Simulation summary

| compound | symmetry | theory | bulk modulus B0 [GPa] |
|---|---|---|---|
| HfZr | R-3m | DFT-PBEsol | 103 |